Calculated properties

Formula	Symmetry	System	Functional	Remark	Result	experiment
NdCo₄B	P6/mmm, no. 191	-	r²SCAN+DMFT at 600 K with a fixed double counting, paramagnetic, from the conductivity under 0.5 eV	-	DMFT plasma energy from the partial conductivity sum rule with a cutoff of 0.5 eV 4.25 eV	-
wurtz-stannite AgCd₂GaS₄	-	-	MPB, on r²SCAN+rVV10 with the gap of HSE06	-	smallest distance between the centers of two waveguides for 1550 nm light 1788 nm	-
Ho₃Rh₂In₄	P-6, no. 174	-	r²SCAN+rVV10	-	E_f -0.81 eV atom⁻¹	-
Ti₂O(PO₄)₂	C2/m, no. 12	-	DFT-r2SCAN	-	crystallographic density Dx 3.36 g/cm^3; energy relative to the most stable decomposition products -5 meV atom⁻¹; E_coh per atom 6.05 eV atom⁻¹	-
Ca₃ZnSi₂	Pnma, no. 62	-	r²SCAN, for the best-conducting or the mean polarisation	above a zero of ε1 at 0.61 eV that is too damped to count	lowest plasmon energy ħω_p (highest-conductivity or averaged polarization) 12.75 eV	-
Zn₂TeS	R3m, no. 160	temperature: 300, grain: 20, mass of: S, mass: 79.0	Boltzmann equation in r²SCAN+rVV10, with S's mass set to 79	-	orientation-averaged phonon thermal conductivity at room temperature from the Boltzmann transport equation using r²SCAN and a modified mass for one element 9.71 W m⁻¹ K⁻¹; maximum directional κL at room temperature from the r2SCAN phonon Boltzmann transport equation with one element's mass modified 9.91 W m⁻¹ K⁻¹; r2SCAN BTE phonon thermal conductivity κph in the direction of poorest heat conduction at room temperature, with one element assigned a different mass 9.33 W m⁻¹ K⁻¹; ratio of maximum to minimum directional lattice thermal conductivity at room temperature from the Boltzmann transport equation with r2SCAN and an altered atomic mass for one element 1.06; mean phonon thermal conductivity of the isotopically pure crystal at room temperature from the Boltzmann transport equation in r2SCAN, with the mass of one element altered 10.08 W m⁻¹ K⁻¹; average phonon linewidth-to-frequency ratio at room temperature from the r2SCAN Boltzmann transport equation with the mass of one element modified 1.37 %	-
Nb₂CAs MAX phase	-	-	r²SCAN+rVV10	-	cell volume per atom 14.3 Å^3/atom	-
delafossite copper gallium oxide	-	-	r²SCAN+U	-	r2SCAN+U phonon thermal conductivity in the a direction at room temperature from Boltzmann transport theory 23.47 W m⁻¹ K⁻¹; r2SCAN+U phonon thermal conductivity in the b direction at room temperature from the Boltzmann transport equation 23.47 W m⁻¹ K⁻¹; lattice thermal conductivity along the c axis at room temperature (BTE, r2SCAN+U) 40.81 W m⁻¹ K⁻¹; lattice thermal conductivity along the most conductive direction at room temperature (BTE, r2SCAN+U) 40.81 W m⁻¹ K⁻¹; thermal-conductivity-weighted median phonon mean free path Λ50 at room temperature (Boltzmann transport, r2SCAN with Hubbard U) 122.0 nm; κl,avg (300 K, isotopically pure, BTE, r²SCAN+U) 29.75 W m⁻¹ K⁻¹	-
Hf₄ZrC₄	P-1, no. 2	-	DFT-r2SCAN	-	ratio of the second-largest to the largest principal plasma energy 0.84; flat-surface solar absorptance 52 %; light transmittance τv of a layer of thickness 200 nm under daylight illumination 0.00 %; Q_LSP (−ε′/ε″) at 555 nm 0.00; optical reflectance for 555 nm light 43 %; absolute reflectance anisotropy between polarizations at 555 nm 3 points	-
Fe₂P₃O₁₀(0 1 0)	P2₁/m, no. 11	-	r²SCAN+U	-	surface formation energy 0.75 J m⁻²	-
Gd2GaSbO7	Imma	-	DFT-r2SCAN	-	lowest optic-mode frequency ω_opt,min 21 1/cm	-
HfSe3	P21/m	(001) surface	r²SCAN+rVV10	-	ionization potential 5.58 eV	-
ZnGeAsP	I212121	(102) surface	DFT-r2SCAN	-	surface formation energy 0.81 J m⁻²	-
Sr4HfTi3O12	I4mm	-	DFT-HSE06	-	theoretical electronic band gap 3.74 eV	-
LiFeSiO₄	Pna2₁, no. 33	-	DFT-HSE06	-	theoretical minimum direct band gap 4.41 eV	-
two-layer pseudowollastonite (calcium metasilicate)	-	-	r²SCANh	-	E_f -3.28 eV atom⁻¹	formation enthalpy -389.2 kcal/mol (pseudowollastonite, 298 K)
AgCuAl2S4	I-42m	-	Boltzmann equation in r²SCAN+rVV10	-	ratio of coherence conductivity κc to total lattice thermal conductivity κL at room temperature (BTE with the r2SCAN functional) 4.54 %; ratio of the largest to the smallest principal lattice thermal conductivity at room temperature in r2SCAN with van der Waals interactions 2.3; smallest principal value of the lattice thermal conductivity tensor at room temperature from r²SCAN with van der Waals interactions 1.83 W m⁻¹ K⁻¹; mean relative phonon linewidth at room temperature (dispersion-corrected r2SCAN) 3.1 %; κl,avg (300 K, phonon BTE, r2SCAN) 3.41 W m⁻¹ K⁻¹	-
YGe₂	Cmmm, no. 65	-	DFT-r2SCAN	-	shear modulus G 32 GPa; Young modulus 85 GPa	-
Nd3Te4	I-43d	-	DFT-r2SCAN	-	proportion of the positive part of the thermal expansion coefficient α at room temperature cancelled by phonons with Grüneisen parameter γ < 0, from the r2SCAN functional 0.00 %; orientationally averaged coefficient of linear thermal expansion αL at room temperature from fully quasiharmonic r²SCAN calculations 30.6 ppm/°C	-
KHf₄Se₈	R-3m, no. 166	-	DFT-r2SCAN	-	total magnetic moment per atom 0.00 μB per atom	-
Pd₈Ge	I4/mmm, no. 139	-	DFT-r2SCAN	-	E_f -0.16 eV atom⁻¹	-
Cs₂AgAlCl₆	Fm-3m, no. 225	carriers: both	a model fitted to full electron-phonon transport (PBEsol, on bands fitted to HSE06's, with spin-orbit coupling)	-	optimised power factor S²σ for hole doping (directional mean, model calibrated on full matrix elements) 1.8 μW/(cm K²)	-
BaW₂O₆	Cmcm, no. 63	-	r²SCANh	-	total magnetic moment per atom 0.00 μB per atom	-
ReP₃	Pnma, no. 62	-	DFT-r2SCAN	-	E_f -0.41 eV atom⁻¹	-
Zr8O2N3	C2/m	-	DFT-r2SCAN	-	superconducting gap variation over the Fermi surface (r2SCAN) 33 %; coherence length ξ of the defect-free superconductor calculated with the r2SCAN functional 84 nm; r2SCAN London penetration depth λL in the clean limit 90 nm; r2SCAN product λ⟨ω²⟩ of EPC constant and mean square phonon frequency 603 meV²; logarithmic moment ω_log of the Eliashberg spectral function at the r2SCAN level 25.8 meV; clean-limit depairing current density 14.8 MA/cm²	-
Ca₄RhIn	P-1, no. 2	-	DFT-r2SCAN	-	shear modulus G 10 GPa; Young modulus 27 GPa	-
MgGa2SiN4	I-42m	-	an independent-particle absorption spectrum (r²SCAN, shifted to G0W0's gap)	-	theoretical blueshift of the optical absorption onset from the electronic band gap 0.23 eV; refractive-index anisotropy at 589 nm 0.019; n at 589 nm 2.11	-
InSe₃	P1, no. 1	-	r²SCAN+rVV10	-	shear modulus G 9 GPa; Young modulus 24 GPa	-
La₂Pt₃P	Fmmm, no. 69	-	DFT-r2SCAN	-	shear modulus G 30 GPa; Young modulus 84 GPa	-
lithium metasilicate	Cmc2₁, no. 36	-	an optimally tuned hybrid	-	theoretical electronic band gap 9.32 eV	-
In2AlP3	I-4m2	-	DFT-r2SCAN	-	total magnetic moment per atom 0.00 μB per atom	-
InPaO4	I41/amd	-	DFT-r2SCAN	-	total magnetic moment per atom 0.00 μB per atom	-